Calculated properties

A surface Ni atom (bonded to 9 Ni, and to N of the adsorbate; 0.1 Å above the adsorbate-free surface's top heavy atom; one of 4 alike) beside the adsorbed product of the step N2H4 → NH2* + NH2* (N2H4 dissociates at its N-N bond) on clean Ni(111) surface (adsorption density 1.20 nm⁻²) was studied in r2SCAN+rVV10 (remark: the product may have lower forms), where its Ni-Ni bond length (min) equals 2.44 Å, its maximum Ni–Ni bond length equals 2.53 Å and its bond length between surface Ni and adsorbate N equals 1.93 Å.